Computed values

* orthorhombic Ag₂CdSiS₂Te₂ (space group #42): HISS+SOC computed VBM–CBM gap 1.22 eV
* monoclinic K₂Ba₂GaBO₆ (space group #8): PBEsol+D3(BJ) (remark: doubtful: it includes the strain energy of another functional's geometry) excess enthalpy over a mechanical mixture of C2/m KBaBO₃ and C2/m KBaGaO₃ 34.91 meV/atom
* tetragonal Si₅C₃Ge₂ (space group #119): LDA average DOS within approximately ±0.2 eV of the Fermi level 0.165 states/eV per atom
* Cs2LiIrO6 (space group Fm-3m): rSCAN computed VBM–CBM gap 0.68 eV
* tetragonal K₅NaO₂Po (space group #123): HSE06 computed VBM–CBM gap 1.65 eV
* orthorhombic MoAu (space group #59): r2SCAN average DOS within approximately ±0.2 eV of the Fermi level 0.604 states/eV per atom, avg. Fermi velocity v_F 4.704 10⁵ m/s
* tetragonal BaAuIn₃ (space group #107): optPBE-vdW lowest optical phonon frequency at Γ (imaginary shown as negative) 38.11 cm^-1
* monoclinic Sr₂La₂Ag₂SeS₅ (space group #8): r2SCAN lowest optical phonon frequency at Γ (imaginary shown as negative) 23.67 cm^-1, average ε_∞ 6.045, directionally averaged long-wavelength refractive index 2.459
* Nb2OsNiSn2 (space group I-42d): PET-OMat-S (machine-learned potential) cell volume per atom 19.4 Å³/atom
* marcasite-type osmium diphosphide: BLYP (remark: doubtful: it includes the strain energy of another functional's geometry) enthalpy of formation -0.41 eV per atom [lab value: formation enthalpy = -33 kcal/mol, or -0.477 eV/atom (298 K)]
* trigonal Zr₂SnPtS₈ (space group #156): rVV10 conduction-band effective mass 0.59 m0
* triclinic Mg₂SnGeAs₃P (space group #1): mBJ harmonic mean of the directional hole effective masses 0.311 m0
* tetragonal Ni₂AuCd (space group #123), uniaxially strained by -0.5% along [100]: r2SCAN (remark: without LO-TO splitting) highest Γ-point phonon frequency 225 cm^-1
* hexagonal vanadium diselenide (space group #186): PBEsol average DOS within approximately ±0.2 eV of the Fermi level 0.486 states/eV per atom, spin polarization P close to the Fermi level 1.46 %, largest atomic spin magnetic moment 1.069 μB
* ScPd2Zn3 (space group P6/mmm): HSEsol lowest optical phonon frequency at Γ (imaginary shown as negative) 35.86 cm^-1
* rhombohedral Cd₄ZnSTe₄ (space group #160), ε_biax = -0.5% in the (112̄0) plane: PBEsol strain-induced change in total energy 0.362 meV/atom, average in-plane stress (tensile positive) -0.376 GPa